DFT results

Ba2HFCl2 [P-4m2] by GGA-PBE => atomic volume 24.0 Å³/atom
Cd<sub>5</sub>HgSe<sub>2</sub>Te<sub>4</sub> [P3m1], substitutional bismuth on the selenium site (site 2 of 2), 1 in 6 by HSE (remark: doubtful) => net spin magnetization integrated over the cell 1 μB
InGa3Te2SeS [Cm] by rev-vdW-DF2 => atomic volume 28.4 Å³/atom
wurtzite MgS [P63mc], (10-10) surface, 3.5 Å film by WC => ionization potential (IP) 6.39 eV
Ge<sub>5</sub>Si [P3m1], substitutional phosphorus on the silicon site (site 2 of 2), 1 in 6 by DFT-LDA => calculated HOMO-LUMO gap 0.000 eV
Ga<sub>2</sub>TeSe [R3m], two-dimensional crystal, 2 layers by SCAN (remark: doubtful) => EA 3.78 eV
Ta2WNb3C3N3 [P31m] by rev-vdW-DF2 => atomic volume 10.7 Å³/atom
nickel silicide NiSi [Pmmn], (010) face, 6.5 Å film by GGA-PBEsol => surface energy σ 1.93 J/m2